Q: What does r2SCAN+rVV10 give for the band of the O-H stretch of weakly hydrogen-bonded OH bonded to Si (one mode per cell) at the reacting site after the step O-H* + O-Hf(NEtMe)3* → (O)2Hf(NEtMe)2* + HNEtMe (earlier: Hf(NEtMe)4 binds at O-H and loses NEtMe as HNEtMe) on amorphous SiO2 with 4.1 OH per nm² (1.5 nm² cell) (remark: such values missed their lab check in r2SCAN+rVV10; one small patch, and a learned potential made the glass; the product may have lower forms; rough for a hydrogen-bonded group)?
A: The Morse estimate of the anharmonic vibrational wave number is 3571 cm-1.